Computed values

neutral complex [Sn(C₃H₂O₄)(H₂O)₂] in water, distorted seesaw, singlet, ligand bound by 2 carboxyl O; ligand, in any protonation state: malonate / B3LYP-D4/C-PCM with no outer waters / O-H bond length of the most positive H: 0.973 Å / zero-point energy: 266.0 kJ/mol / coordination number of Sn: 4
aqueous [Ce(C5H7O2)(OH)(H2O)5]⁺, dodecahedral, doublet, ligand bound by 2 carbonyl O; ligand, in any protonation state: acetylacetonate / B3LYP-D4/C-PCM with no outer waters / O-H bond length of the most positive H: 0.970 Å / zero-point energy: 627.1 kJ/mol / coordination number of Ce: 8
aqueous [Pd(C3H4N2)(H2O)3]²⁺, square planar, singlet, ligand bound by 1 ring N, protonated at ring N; ligand, in any protonation state: pyrazole / B3LYP-D4/C-PCM with no outer waters / O-H bond length of the most positive H: 0.976 Å / zero-point energy: 396.3 kJ/mol / coordination number of Pd: 4
aqueous species TeO₂(OH)⁻, trigonal-pyramidal geometry, singlet state / B3LYP-D4/C-PCM with no outer waters / O-H bond length of the most positive H: 0.975 Å / zero-point energy: 44.0 kJ/mol / coordination number of Te: 3
aqueous-phase [Co(C₅H₈NO₂)(H₂O)₄]+, octahedral, quartet, ligand bound by 1 amine N and 1 carboxyl O; ligand, in any protonation state: L-prolinate / B3LYP-D4/C-PCM with no outer waters / O-H bond length of the most positive H: 0.971 Å / zero-point energy: 609.8 kJ/mol / coordination number of Co: 6
[Fe(NH₂OH)(H₂O)₅]3+ in water, octahedral, sextet, ligand bound by 1 O on N, protonated at amine N; ligand, in any protonation state: hydroxylamine / B3LYP-D4/C-PCM with no outer waters / O-H bond length of the most positive H: 0.974 Å / zero-point energy: 441.1 kJ/mol / coordination number of Fe: 6
neutral complex [Ru(C₂H₅O₇P₂)(H₂O)₄] in water, octahedral, doublet, ligand bound by 2 phosphoryl O, protonated at alcohol O and phosphoryl O; ligand, in any protonation state: 1-hydroxyethane-1,1-diphosphonate / B3LYP-D4/C-PCM with no outer waters / O-H bond length of the most positive H: 0.973 Å / zero-point energy: 524.6 kJ/mol / coordination number of Ru: 6
neutral complex [PbF₂(H₂O)] in water, distorted trigonal pyramidal, singlet / B3LYP-D4/C-PCM with no outer waters / O-H bond length of the most positive H: 0.972 Å / zero-point energy: 67.5 kJ/mol / coordination number of Pb: 3
[In(C₂H₃N₃)(H₂O)₅]3+ in water, octahedral, singlet, ligand bound by 1 ring N, protonated at ring N; ligand, in any protonation state: 1,2,3-triazole / B3LYP-D4/C-PCM with no outer waters / O-H bond length of the most positive H: 0.974 Å / zero-point energy: 486.7 kJ/mol / coordination number of In: 6
[Ru(C₃H₄N₂)(H₂O)₅]2+ cation in aqueous media, octahedral, singlet, ligand bound by 1 ring N, protonated at ring N; ligand, in any protonation state: imidazole / B3LYP-D4/C-PCM with no outer waters / O-H bond length of the most positive H: 0.972 Å / zero-point energy: 525.6 kJ/mol / coordination number of Ru: 6
neutral complex [Al(C₃H₂O₄)(OH)(H₂O)₃] in water, octahedral, singlet, ligand bound by 2 carboxyl O; ligand, in any protonation state: malonate / B3LYP-D4/C-PCM with no outer waters / O-H bond length of the most positive H: 0.972 Å / zero-point energy: 378.9 kJ/mol / coordination number of Al: 6
aqueous [SrCl(OH)(H2O)5], distorted pentagonal bipyramidal, singlet / B3LYP-D4/C-PCM with no outer waters / O-H bond length of the most positive H: 0.970 Å / zero-point energy: 338.0 kJ/mol / coordination number of Sr: 7